First-principles data

r2SCAN+U gives cubic Y2Ni2O7 [Fd-3m, cubic] a mean Y on-site force constant of 248 N/m, a mean Ni on-site force constant of 452 N/m and a mean O on-site force constant of 221 N/m.